Simulation summary

With linear response in PBEsol, we obtain for fcc zirconium an electron-phonon coupling λ of 1.27. As measured, Zr (hcp, P63/mmc) has an electron–phonon coupling constant of 0.41.

With r2SCAN meta-GGA, we obtain for TlAlF4 (C2/c) a lattice thermal conductivity in its best direction at 300 K by the Boltzmann equation in r2SCAN of 3.49 W/(m K).

With HSE06 hybrid DFT, we obtain for Sn<sub>3</sub>Te<sub>4</sub> (R-3m) an energy of formation of -0.2 eV/atom.

Calculations on TmRuZn (Imma) with r2SCAN meta-GGA (remark: 4f levels left out) yield a calculated band gap of 0.0 eV.

With PBEsol, on the structure from r2SCAN0, we obtain for B20 ruthenium monosilicide an electronic permittivity in PBEsol of 44.63.

With r2SCAN meta-GGA, we obtain for the (211) surface plane of Mn<sub>8</sub>Rh (I4/mmm) a surface energy of 1.9 J/m2.

With Boltzmann equation in r2SCAN+U, with Mn's mass set to 24.3, we obtain for manganese aluminate spinel (Fd-3m) (temperature: 300, mass of: Mn, mass: 24.3) (remark: without scattering by spins) a lattice thermal conductivity along b at 300 K by the Boltzmann equation in r2SCAN+U, with one element's mass changed of 22.14 W/(m K) and a lattice thermal conductivity along c at 300 K by the Boltzmann equation in r2SCAN+U, with one element's mass changed of 22.14 W/(m K).

With r2SCAN+U, we obtain for the (110) surface plane of Tl<sub>2</sub>MoF<sub>5</sub> (C2/c) a surface energy of 0.2 J/m2.

With r2SCAN meta-GGA, we obtain for ScAlB3 (Cmcm) a bulk modulus of 189 GPa.

With r2SCAN meta-GGA, we obtain for YPdPb (P-62m) a net moment of 0.0 μB/atom.

With r2SCAN meta-GGA, we obtain for SrCaSn (Pnma) a density of 3.90 g/cm³, an energy above competing phases of -36 meV/atom and a cohesive energy of 3.19 eV/atom.

Calculations on Mo2S3 (P21/m) with r2SCAN meta-GGA yield a density of 5.73 g/cm³, an energy above competing phases of 63 meV/atom, a cohesive energy of 4.84 eV/atom and a states at Fermi level of 0.33 per eV per atom. Measurements on it find a density of 5.91 g/cm³ (288 K).